First-principles data

| Formula | System | Method | Mean length of its Cl-Cu bonds to the surface (before the kick) [Å] | Bader charge of the kicked Cl (before the kick) [e] | Mean Bader charge of the Cu bonded to it (before the kick) [e] |
|---|---|---|---|---|---|
| Cl/Cu(110) at a coverage of 8.4 atoms/nm² | recoil ejection of Cl from the surface, Cl atom 0.41 Å below the topmost atom, with 3 Cl-Cu bonds to the surface, recoil along the outward surface normal, 0.72 nm² cell, 0 K | r²SCAN | 2.48 | -0.51 | 0.22 |